[r2SCAN meta-GGA] YLuSi2O7 [No. 5]: energy of formation = -3.5 eV/atom
[r2SCAN meta-GGA] SiRu2O6 [No. 162]: energy of formation = -1.6 eV/atom
[r2SCAN meta-GGA] CsIrTe2 [No. 164]: energy of formation = -0.6 eV/atom
[DFT-LDA] HfPt2Se5Te [No. 156] (remark: doubtful: it includes the strain energy of another functional's geometry): energy of formation = -0.7 eV/atom
[r2SCAN meta-GGA] KCdP [No. 129]: energy of formation = -0.5 eV/atom
[HSE06 hybrid DFT] Ruddlesden-Popper Rb3Cd2Cl7: energy of formation = -1.7 eV/atom
[DFT (PBEsol)] Li2MgCdP2 [No. 115]: energy of formation = -0.6 eV/atom
[optB86b-vdW] V5Ni [P2/m] (remark: doubtful: it includes the strain energy of another functional's geometry): energy of formation = -0.1 eV/atom
[DFT (PBEsol)] AgMgBO3 [No. 2]: energy of formation = -2.0 eV/atom
[DFT (PBEsol)] Mg2In2IBr3Cl2 [No. 69]: energy of formation = -1.2 eV/atom
[r2SCAN meta-GGA] TaIr2Ga [No. 123]: energy of formation = -0.6 eV/atom
[DFT (PBEsol)] ordered GaP0.75As0.25 [No. 166]: energy of formation = -0.1 eV/atom